Computed values

interstitial H at the interfaces of Si3N4 on both polar surfaces of Al0.25Ga0.75N, 2.0 Å into the Al0.25Ga0.75N from interface 2, the N face, (000-1), of Al0.25Ga0.75N against Si3N4, bonded to 1 N at charge +1, bonded to 3 Al at charge -1 by HSE06 (remark: one site in one model; a metastable level; this method missed its lab check) => defect transition level (0/-1) above EV of Al0.25Ga0.75N 1.84 eV, CTL (0/-1) depth below the Al0.25Ga0.75N CBM 1.88 eV, E(0/-1) − EV, with EV of amorphous Si3N4 1.38 eV, conduction band minimum of amorphous Si3N4 minus the (0/-1) charge transition level 3.07 eV
Ga substituting for Si near the SiO2/Al0.25Ga0.75N interfaces on both polar faces, 1.8 Å into the amorphous SiO2 from interface 1, the metal face, (0001), of Al0.25Ga0.75N against SiO2, at a site bonded to 4 O by HSE06 (remark: one site in one model; this method missed its lab check) => defect transition level (0/-1) above EV of Al0.25Ga0.75N 0.99 eV, CTL (0/-1) depth below the Al0.25Ga0.75N CBM 2.73 eV, E(0/-1) − EV, with EV of amorphous SiO2 1.99 eV, conduction band minimum of amorphous SiO2 minus the (0/-1) charge transition level 5.48 eV